Simulation summary

(Al, P) co-doped monoclinic Hf₀.₅Zr₀.₅O₂ (P21/c) with 9.38% Al and 9.38% P on the cation sites, stress-free, Hf₁₃Zr₁₃Al₃P₃O₆₄ SQS supercell, one configuration by DFT (r2SCAN) → average clamped static dielectric constant 19.5, smallest principal component of the clamped static dielectric tensor 15.9, intermediate principal static κ at fixed strain 19.6, highest principal static k value at fixed strain 22.8
Hf₀.₅Zr₀.₅O₂:Ge (18.8 cat%) in the monoclinic P21/c phase, stress-free, Hf₁₃Zr₁₃Ge₆O₆₄ SQS supercell, one configuration by DFT-PBEsol → average clamped static dielectric constant 19.2, smallest principal component of the clamped static dielectric tensor 16.5, intermediate principal static κ at fixed strain 19.6, highest principal static k value at fixed strain 21.5
perovskite compound LaLuO₃, +2% biaxially strained (001) film, P21/m structure, pseudo-cubic axes a ≤ b, single-domain fixed-strain response at 0 K by DFT (LDA) (remark: not checked against measurements) → average static permittivity ⟨ε_s⟩ 32.3, static dielectric constant ε_s normal to the film plane 24.9, zero-frequency relative permittivity along a 33.1, b-axis static k value 39.0, c-axis static dielectric constant 24.9
perovskite-type BaTiO₃ with 2 Ga on the Ti sublattice and 1 vacancy on the O sublattice per 8 formula units, lowest arrangement found, stress-free, space group P4mm, pseudocubic axes a ≤ b ≤ c, single domain at 0 K and fixed strain by DFT (LDA) (remark: the same calculation in r2SCAN+rVV10 missed its lab check; functionals disagree over twofold along one direction; the cell is polar, so this may be a frozen ferroelectric's response) → average static permittivity ⟨ε_s⟩ 113, zero-frequency relative permittivity along a 152, b-axis static k value 152, c-axis static dielectric constant 33.8
P21/c monoclinic phase of ZrO₂ with Y dopants at 6.25% of cation sites and charge-neutralizing O vacancies at 1.56% of sites, epitaxially strained to the (001) plane of the polar phase at +3% biaxial strain, in its own lowest-energy orientation, single Zr₃₀Y₂O₆₃ SQS by r²SCAN+rVV10 (remark: not checked against measurements) → average clamped static dielectric constant 19.7, static permittivity normal to the film at fixed strain, with its long axis in the film's plane and its twofold axis in the film's plane 21.4, ⟨ε_∞⟩ 4.76, smallest principal component of the clamped static dielectric tensor 17.1, intermediate principal static κ at fixed strain 20.6, highest principal static k value at fixed strain 21.5
Al,Ta-codoped polar orthorhombic Hf₀.₅Zr₀.₅O₂ (Pca2₁) with 6.25% Al and 6.25% Ta on the cation sites, stress-free, Hf₁₄Zr₁₄Al₂Ta₂O₆₄ SQS supercell, one configuration by DFT-PBEsol → average clamped static dielectric constant 24.8, κ along the long axis a (static, fixed strain) 20.9, static dielectric constant along b at fixed strain 27.3, static dielectric constant along the polar c axis at fixed strain 26.3
P21/c monoclinic phase of Hf₀.₅Zr₀.₅O₂ with Al dopants at 6.25% of cation sites and charge-neutralizing O vacancies at 1.56% of sites, epitaxially strained to the (001) plane of the polar phase at -3% biaxial strain, in its own lowest-energy orientation, single Hf₁₅Zr₁₅Al₂O₆₃ SQS by r²SCAN+rVV10 (remark: not checked against measurements) → average clamped static dielectric constant 17.6, static permittivity normal to the film at fixed strain, with its long axis along the film's normal and its twofold axis in the film's plane 15.2, ⟨ε_∞⟩ 4.67, smallest principal component of the clamped static dielectric tensor 14.7, intermediate principal static κ at fixed strain 18.3, highest principal static k value at fixed strain 19.7
perovskite compound CaZrO₃, single-domain P21/c phase at 0 K, (111) thin film with +2% in-plane biaxial strain, axes a_pc ≤ b_pc ≤ c_pc, strain held fixed by DFT-PBEsol (remark: not checked against measurements) → average static permittivity ⟨ε_s⟩ 47.7, static dielectric constant ε_s normal to the film plane 47.4, zero-frequency relative permittivity along a 33.6, b-axis static k value 33.6, c-axis static dielectric constant 75.9